Calculated properties

| Compound | System | Functional | Remark | Result |
|---|---|---|---|---|
| hydrolysis of the Si–C bond of SiF3-CH3 (a low-k organosilicate cluster model) in aqueous solution | microsolvated with 1 extra H2O, in neat H2O, associative (via adduct) | LC-ωPBE-D3(BJ)/SMD//B3LYP-D4 | this method missed its lab check; a structure keeps a stray imaginary mode | activation free energy from the separated reactants to the first transition state (Si–O bond formation) at 25 °C 37.2 kJ mol⁻¹ |
| Si-O bond breaking by OH⁻(aq) in SiO2 modeled as a Si(OSiH3)F2-OSiH3 cluster | etchant 1 mol dm⁻³, 1 additional explicit solvent water, associative mechanism | ωB97M-V/C-PCM//B3LYP-D4 | this method missed its lab check; in ωB97M-V/SMD it lies below a neighboring minimum, so is no barrier from that side; with so few waters the separated reactants lie too high, so the etchant seems too reactive | Gibbs free energy difference ΔG at 25 °C of transition state 1 (Si-O formation accompanied by H transfer) with respect to the sum of the isolated reactants 12.3 kJ mol⁻¹ |
| aqueous cleavage of the Si-Si bond of SiF3-SiH2CH3 (a cluster model of carbon-doped silicon) by HF2⁻ | 3 extra explicit H2O, [etchant] = 1 M, associative pathway | r2SCAN-D4/SMD//B3LYP-D4 | this method missed its lab check | activation free energy from the separated reactants to the first transition state (Si–F bond formation) at 25 °C 15.4 kJ mol⁻¹; relative free energy ΔG of the adduct IM1 at 25 °C (separated reactants taken as zero) -16.3 kJ mol⁻¹; Gibbs energy change from the separated reactants to transition state 2 (formation of the Si–F bond accompanied by hydrogen transfer) at 25 °C 8.7 kJ mol⁻¹; G_rel of intermediate 2 (adduct, 25 °C, reference: reactants at infinite separation) 2.8 kJ mol⁻¹; Gibbs energy of the third transition state relative to the separated reactants (Si-Si breaks and 2 H transfers, 25 °C) 57.5 kJ/mol; relative Gibbs energy of the post-reaction complex (25 °C, separated reactants as zero) -150.3 kJ mol⁻¹ |
| HF attack on an InCl2(H2O)-PH2 cluster representing InP with In–P bond rupture in aqueous medium | explicit solvation by 3 further H2O, 1 mol dm⁻³ etchant, mechanism in which the metal first coordinates the new ligand | ωB97M-V/SMD//B3LYP-D4 | this method missed its lab check; includes the metal's uptake of water; the metal may hold too few waters | ΔG‡ of the first step (H transfer) measured from the separated reactants at 25 °C 61.0 kJ mol⁻¹; G_rel(INT1), separated-reactant reference, intact bond and no new group other than water on the metal, 25 °C 8.3 kJ mol⁻¹ |